Calculated properties

Q: What does r2SCAN+D3(BJ)-ATM give for the (110) surface of Mg3Sc4Rh [P4/mmm] (9.2 Å film)?
A: The workfunction is 3.6 eV.

Q: What does LAK give for the (100) surface of Rb4OBr2 [I4/mmm] (8.1 Å film)?
A: The EA is 1.7 eV.

Task: estimate the DFT-PBEsol result for Ag substituting for Ir in L12 TiIr3 [Pm-3m] (1 in 24).
Answer: DOS within ~0.4 eV of EF 0.695 states/eV per atom

Q: What does DFT-PBEsol give for the (100) face of GeSc2Te4 [I-4m2] (8.7 Å film)?
A: The IP is 4.7 eV.

Q: What does DFT-PBEsol give for LiZn3Sc8Ni4 [I4/mmm]?
A: The volume per atom is 17 Å^3/atom.

Q: What does DFT-HSE06 give for YScHf2P4 [P2/m]?
A: The DOS within ~0.4 eV of EF is 0.281 states/eV per atom.

Task: estimate the DFT-HSE06 result for the (101) face of iron diindium tetrasulfide [I-42m] (4.9 Å film) (remark: doubtful).
Answer: EA 4.3 eV

Q: What does DFT-PBEsol give for the (0001) face of Fe5Co2 [R-3m] (11.3 Å film)?
A: The specific surface energy is 3.2 J m-2.